Computed values

tetragonal molybdenum phosphide (MoP) (I4<sub>1</sub>md); BEEF-vdW; D(E) averaged from about 0.2 eV below to about 0.2 eV above E<sub>F</sub>: 0.612 states/eV per atom; mean Fermi velocity ⟨v<sub>F</sub>⟩: 3.911 10⁵ m/s
In6GaAs2Sb5 (R3m); PBEsol+SOC (remark: doubtful: it includes the strain energy of another functional's geometry); E<sub>f</sub>: -0.08 eV/atom
Fe3CoPt4 (P4/mmm); HISS; computed E<sub>gap</sub>: 0.00 eV
monoclinic Mo<sub>2</sub>TiSe<sub>3</sub>Te<sub>3</sub> (Cm); rev-vdW-DF2; average volume per atom: 23.3 Å^3/atom
monoclinic copper aluminum indium selenide (Cu<sub>3</sub>Al<sub>2</sub>InSe<sub>6</sub>) (C2); HSE06+D3(BJ); average volume per atom: 20.5 Å^3/atom
triclinic Rb<sub>2</sub>NbVO<sub>2</sub>I<sub>8</sub> (P-1); r2SCAN+D3(BJ); crystal density: 4.900 g/cm3; average nearest-neighbor distance: 2.639 Å; unit-cell edge length a: 7.517 Å; unit-cell parameter b: 7.662 Å; c-axis lattice parameter: 9.447 Å; average distance between V and its 2 nearest neighbours: 1.838 Å
NaLiMn2Cl6 (R3); DFT-LDA (remark: doubtful: it includes the strain energy of another functional's geometry); mixing energy relative to NaMnCl<sub>3</sub> and LiMnCl<sub>3</sub> in the R-3 structure: 4.604 meV atom⁻¹
Pd2CuIn4 (R-3m); HSEsol; D(E) averaged from about 0.2 eV below to about 0.2 eV above E<sub>F</sub>: 0.359 states/eV per atom
tetragonal CeTeCl (P4/nmm), (100) surface, d<sub>slab</sub> = 6.6 Å; PBEsol+D3(BJ); D(E) averaged from about 0.2 eV below to about 0.2 eV above E<sub>F</sub>: 4.561 states/eV per atom; spin polarization near E<sub>F</sub>: 98.72 %; highest spin magnetic moment among all atomic sites: 0.957 μ_B
monoclinic In<sub>2</sub>Pd<sub>4</sub>SnSbBi<sub>2</sub> (Cm); SOGGA; average volume per atom: 21.8 Å^3/atom
monoclinic CuAsF<sub>5</sub> (C2/c), 2D sheet, 1L; rVV10 (remark: not the ground state); E<sub>vac</sub> − E<sub>CBM</sub>: 7.57 eV
Ca2W2N5 (C2/m), (001) surface, 11.4 Å film; HSE06 hybrid DFT; WF: 2.61 eV